{"formula": "monoclinic HfO2", "case": "Cu in an interstitial position, charge 0, spin 1/2, about C1 symmetry, nucleus: Hf with 7 O at 2.08 to 2.30 Å and 1 Cu at 2.57 Å, 2.57 Å from the atom with the most spin", "xc": "HSE06 hybrid DFT", "remark": "hardly checked against measurements for such a metal; this charge is never the stable one; the orbital term is left out, and may be large; the isotropic part lacks core polarization", "principal component of A(¹⁷⁷Hf) with the smallest absolute value [MHz]": 15.4, "intermediate-magnitude principal value of the ¹⁷⁷Hf hyperfine tensor [MHz]": 19.0, "¹⁷⁷Hf HFC principal value Aii (greatest in magnitude) [MHz]": 41.4}